First-principles data

Compound; Theory; κ_Eck at 100 °C for the highest-lying TS; κ_Eck at 200 °C for the highest-lying TS; κ_Eck at 300 °C for the highest-lying TS; κ_Eck at 400 °C for the highest-lying TS
ligand redistribution WO₂Cl₂(g) + Zn(C₂H₅)₂(g) → WO₂(C₂H₅)Cl(g) + Zn(C₂H₅)Cl(g); ωB97M-V//ωB97X-D3(BJ); 1; 1; 1; 1